Calculated properties

According to r²SCAN, cadmium substituting for silicon (site 2 of 2) in silicon dioxide in Ibam, No. 72 (16.7% Cd) has a cell parameter a of 4.957 Å, a unit-cell parameter b of 10.88 Å, a lattice parameter c of 8.902 Å, a ⟨d⟩ from the doped site to its 4 NNs of 2.158 Å and a ΔV_atom/V_atom of 2.838 %. According to r2SCAN+SOC, a neutral Mg-on-Al antisite (site 2 of 4) in Mg3LaAl8 in P3 (36-atom cell, from the pure elements) has an E_form of 0.4 eV. At the r²SCAN level, a neutral gold vacancy (site 2 of 6) in Au12AgIn3 in Amm2, No. 38 (32-atom cell) shows a density of states within about 0.4 eV of the Fermi energy of 0.297 states/eV per atom. According to optB88-vdW, potassium substituting for cesium in Cs2AgAuTe2 in P-6m2, No. 187 (1 in 8) (remark: doubtful: it includes the strain energy of another functional's geometry) has a substitution energy E_sub of 0.4 eV. At the PBEsol level, a neutral zinc vacancy (6-fold site) in LaTi2Zn9 in C2/m, No. 12 (36-atom cell) shows a density of states within about 0.4 eV of the Fermi energy of 0.617 states/eV per atom, a spin polarisation in the vicinity of the Fermi level of -10.18 %, a total spin moment m_s of the cell of 6.472 μ_B and a maximum local spin moment of 0.803 μ_B. According to r²SCAN, the (11-20) facet of TiIrGe in P-6m2, No. 187 (6.4 Å film) has a surface energy γ of 2.0 J/m². According to HSE06, As substituting for Si in Ti6Ge2Si in P31m (1 in 6) has a substitution energy E_sub of -0.8 eV. According to rMGGAC, NbCo3NiAg in R3m, No. 160 has a density of states within about 0.4 eV of the Fermi energy of 0.749 states/eV per atom, a spin polarisation in the vicinity of the Fermi level of -34.18 % and a maximum local spin moment of 1.590 μ_B. According to PBEsol+D3(BJ), selenium substituting for tellurium (site 5 of 7) in Bi2Sb4S2Te7 in P3m1, No. 156 (1 in 21) (remark: doubtful: it includes the strain energy of another functional's geometry) has a substitution energy E_sub of 0.1 eV. At the N12 level, LaPtSn2 in P2_1/m, No. 11 shows a density of states within about 0.4 eV of the Fermi energy of 0.448 states/eV per atom. According to HSE06, Zr3Sn in Pm-3m, No. 221 has a density of states within about 0.4 eV of the Fermi energy of 0.832 states/eV per atom. At the MACE-MPA-0 (machine-learned potential) level, a neutral indium vacancy (site 8 of 8) in a sheet of ordered InSe0.75S0.25 (32-atom cell, from the pure elements) (remark: doubtful: the cells may differ in a second way, such as a distortion that only some of them made, so their differences needn't come from the stated change) shows an E_form of 2.1 eV.